Computed values

Q: What does HSE06 give for Hf10VSnSb4 [C2]?
A: The DOS near EF (about ±0.4 eV) is 0.578 states/eV per atom.

Q: What does HISS give for Zr4O [R-3]?
A: The DOS near EF (about ±0.4 eV) is 0.349 states/eV per atom.

Task: estimate the vdW-DF2 result for ScAsS4 [P-1].
Answer: heat of formation -0.9 eV/atom

Task: estimate the r2SCAN result for a neutral germanium-site vacancy (VGe) in La5Co2Ge [Fmmm] (32 atoms per supercell, pure elements as reference).
Answer: E_f 2.5 eV

Task: estimate the DD-PBE0 result for SrY2F8 [C2/m].
Answer: median optical transition energy 17.64 eV

Q: What does AM05 give for a zirconium dopant on an yttrium site (ZrY) in LaYOs4 [F-43m] (substitution level 1/4) (remark: doubtful: it includes the strain energy of another functional's geometry)?
A: The ΔE_sub is 0.0 eV.

Q: What does SOGGA give for Ba2NiF6 (0001) [P-3m1] (film thickness 9.0 Å)?
A: The E_vac − E_VBM is 3.9 eV.

Q: What does PBEsol give for a zinc dopant on a platinum site (ZnPt) (next to 8 Pt and 4 Rh) in Rh3Pt5 [I4/mmm] (Zn doping level: 20%)?
A: The DOS near EF (about ±0.4 eV) is 1.060 states/eV per atom.